Calculated properties

KSbS2 (Cc)
functional: r²SCAN+rVV10
band strength A of the most intense infrared absorption: 245 km/mol per formula unit
volume-normalized sum of all IR mode intensities: 11.88 km/mol per Å³
fraction of the total IR intensity in the strongest line: 18 %
maximum zone-center phonon frequency without the nonanalytic correction: 351 cm-1

Ac₂O₅NI (P4bm)
functional: r²SCAN+rVV10
band strength A of the most intense infrared absorption: 1478 km/mol per formula unit
volume-normalized sum of all IR mode intensities: 39.13 km/mol per Å³
fraction of the total IR intensity in the strongest line: 23 %
maximum zone-center phonon frequency without the nonanalytic correction: 1545 cm-1